When an ordered monolayer of the sulfonic acid C4H10O3S (R-SO3H → RSO3* + ½ H2, R = butyl) on clean Al(111) single-crystal surface (molecular coverage 4.84 nm⁻², 1 per periodic cell) is calculated with optB88-vdW on rev-vdW-DF2 geometries (remark: this kind of calculation missed its lab check; such changes were mostly too negative; noisy by about 0.05 eV; a thicker slab binds a little more weakly), the work function change upon coating is -1.95 eV.